## CH3CH(C)OH adsorbed on Co(0001)
rev-vdW-DF2 results
shortest C–Co bond length between adsorbate and surface: 1.87 Å
longest carbon-carbon bond length in the adsorbate: 1.52 Å
largest C-H bond length inside the adsorbate: 1.11 Å
internal C-O bond length of the adsorbate: 1.43 Å
internal O-H bond length of the adsorbate: 0.98 Å